DFT results

Calculations on a surface W atom (bonded to 10 W, and to F of the adsorbate; level with the adsorbate-free surface's top heavy atom; one of 2 alike) beside reacted CF2 (split into CF (on W) and F (on W)) on bare W(110) surface (at a coverage of 0.88/nm²) with PBEsol ΔSCF on r²SCAN+rVV10 geometries (remark: its lab check passed, but had no case like this; other products may be lower) yield a BE(W 4f7/2) relative to the Fermi edge with single-line experimental calibration of 31.38 eV and a W 4f7/2 binding energy shift relative to the substrate peak of -0.01 eV.